HSE06+SOC gives a GaAsSb (Sb fraction 0.5)/InP heterostructure grown on InP(001) a conduction band lineup (second layer measured from the first layer) of -0.154 eV, a valence band lineup (first layer measured from the second layer) of 0.797 eV, a calculated energy gap of the first layer of 0.741 eV and a calculated energy gap of the second layer of 1.38 eV. In experiments on the interface of GaAs0.5Sb0.5 with InP, the valence band offset is 0.62 eV (GaAs0.5Sb0.5's edge is the higher, approximate, type-II alignment). a dielectric-dependent hybrid+SOC predicts that β-Al0.25In0.25Ga1.5O3/β-AlGaO3 on β-Ga2O3(010) has a conduction band lineup (second layer measured from the first layer) of 1.10 eV, a calculated energy gap of the first layer of 5.02 eV and a calculated energy gap of the second layer of 6.12 eV. HSE06+SOC gives an InGaAs (In fraction 0.5625)/In$_{0.4375}$Al$_{0.4375}$Ga$_{0.125}$As heterostructure grown on InP(001) a conduction band lineup (second layer measured from the first layer) of 0.460 eV, a valence band lineup (first layer measured from the second layer) of 0.232 eV, a calculated energy gap of the first layer of 0.601 eV and a calculated energy gap of the second layer of 1.29 eV. HSE06+SOC predicts that a ZnCdSe (Zn fraction 0.25)/MgSeTe (Te fraction 0.25) heterostructure grown on Zn$_{0.25}$Cd$_{0.75}$Se(001) has a conduction band lineup (second layer measured from the first layer) of 1.15 eV, a valence band lineup (first layer measured from the second layer) of 0.233 eV, a calculated energy gap of the first layer of 1.54 eV and a calculated energy gap of the second layer of 2.92 eV. HSE06+SOC predicts that an InGaSb (In fraction 0.1875)/AlAsSb (Sb fraction 0.625) heterostructure grown on GaSb(001) has a conduction band lineup (second layer measured from the first layer) of 0.278 eV, a valence band lineup (first layer measured from the second layer) of 0.623 eV, a calculated energy gap of the first layer of 0.425 eV and a calculated energy gap of the second layer of 1.33 eV. HSE06+SOC predicts that an In$_{0.75}$Al$_{0.1875}$Ga$_{0.0625}$As/In$_{0.25}$Al$_{0.75}$As$_{0.25}$Sb$_{0.75}$ heterostructure grown on In$_{0.875}$Al$_{0.125}$As(001) has a conduction band lineup (second layer measured from the first layer) of 1.11 eV, a valence band lineup (first layer measured from the second layer) of -0.358 eV, a calculated energy gap of the first layer of 0.651 eV and a calculated energy gap of the second layer of 1.40 eV. a dielectric-dependent hybrid+SOC gives a KNbO$_3$/CaSnO$_3$ heterostructure grown on KTa$_{0.25}$Nb$_{0.75}$O$_3$(001) (remark: this method failed a lab check: barrier for electrons) a conduction band lineup (second layer measured from the first layer) of 1.10 eV. HSE06+SOC gives an InAs/GaAsSb (Sb fraction 0.6875) heterostructure grown on InP(001) a conduction band lineup (second layer measured from the first layer) of 0.753 eV, a valence band lineup (first layer measured from the second layer) of -0.419 eV, a calculated energy gap of the first layer of 0.319 eV and a calculated energy gap of the second layer of 0.652 eV. HSE06+SOC predicts that a ZnMgSe (Zn fraction 0.75)/AlPSb (Sb fraction 0.125) heterostructure grown on AlAs$_{0.5625}$P$_{0.4375}$(110) (remark: this method failed a lab check: barrier for electrons) has a conduction band lineup (second layer measured from the first layer) of -0.179 eV. HSE06+SOC gives an InAlAs (In fraction 0.5)/InGaSb (In fraction 0.1875) heterostructure grown on In$_{0.75}$Al$_{0.25}$As(001) a conduction band lineup (second layer measured from the first layer) of 0.284 eV, a valence band lineup (first layer measured from the second layer) of -1.03 eV, a calculated energy gap of the first layer of 1.25 eV and a calculated energy gap of the second layer of 0.502 eV. HSE06+SOC predicts that In0.6875Ga0.3125As/GaAs0.375Sb0.625 on In0.75Al0.25As(001) has a conduction band lineup (second layer measured from the first layer) of 0.551 eV, a valence band lineup (first layer measured from the second layer) of -0.425 eV, a calculated energy gap of the first layer of 0.405 eV and a calculated energy gap of the second layer of 0.532 eV. HSE06+SOC predicts that In0.1875Ga0.8125P/ZnS0.5Se0.5 on In0.125Ga0.875P(110) (remark: this method failed a lab check: barrier for electrons) has a conduction band lineup (second layer measured from the first layer) of -0.0758 eV. HSE06+SOC predicts that an InGaAs (In fraction 0.9375)/InAlP (In fraction 0.875) heterostructure grown on In$_{0.75}$Al$_{0.25}$As(001) has a conduction band lineup (second layer measured from the first layer) of 0.627 eV, a valence band lineup (first layer measured from the second layer) of 0.416 eV, a calculated energy gap of the first layer of 0.333 eV and a calculated energy gap of the second layer of 1.38 eV. HSE06+SOC gives an In$_{0.3125}$Ga$_{0.6875}$As$_{0.1875}$Sb$_{0.8125}$/Al$_{0.75}$Ga$_{0.25}$As$_{0.1875}$Sb$_{0.8125}$ heterostructure grown on GaSb(001) a conduction band lineup (second layer measured from the first layer) of 0.690 eV, a valence band lineup (first layer measured from the second layer) of 0.367 eV, a calculated energy gap of the first layer of 0.292 eV and a calculated energy gap of the second layer of 1.35 eV. a dielectric-dependent hybrid+SOC predicts that a PbZr$_{0.25}$Ti$_{0.75}$O$_3$/CaSnO$_3$ heterostructure grown on Ba$_{0.5}$Pb$_{0.5}$TiO$_3$(001) (remark: this method failed a lab check: barrier for electrons) has a conduction band lineup (second layer measured from the first layer) of 0.683 eV. HSE06+SOC gives a GaAsSb (Sb fraction 0.6875)/GaAs heterostructure grown on In$_{0.235}$Ga$_{0.765}$As(001) a conduction band lineup (second layer measured from the first layer) of -0.345 eV, a valence band lineup (first layer measured from the second layer) of 0.661 eV, a calculated energy gap of the first layer of 0.730 eV and a calculated energy gap of the second layer of 1.05 eV.